First-principles data

formula; symmetry; system; theory; remark; result
orthorhombic Co7Ni; Pmm2, orthorhombic; -; GGA-PBEsol; -; "density of states within about 0.2 eV of the Fermi level 0.821 states/eV per atom; spin polarisation near the Fermi level -60.38 %; largest spin moment on one atom 1.587 μB"
tetragonal K5NI2; P4/mmm, tetragonal; -; GGA-PBE; doubtful; density of states within about 0.2 eV of the Fermi level 0.148 states/eV per atom
trigonal ordered Sn1.5Si0.5C; P3m1, trigonal; -; LDA; -; density of states within about 0.2 eV of the Fermi level 0.298 states/eV per atom
ScGe2BiSe5; P3m1; +2% biaxial strain in the (0001) plane, other dimensions held; rev-vdW-DF2; doubtful; density of states within about 0.2 eV of the Fermi level 0.186 states/eV per atom